DFT results

| Formula | Space group | Functional | Bulk modulus [GPa] |
|---|---|---|---|
| tetragonal Hf5Pd3 | No. 123 | DFT-r2SCAN | 141 |
| Mo3Sb | P4/nmm | DFT-r2SCAN | 99 |
| rhombohedral B2C2HfTa2 | No. 166 | DFT-r2SCAN | 305 |
| Sr12GeAs3N4 | Pm | DFT-r2SCAN | 49 |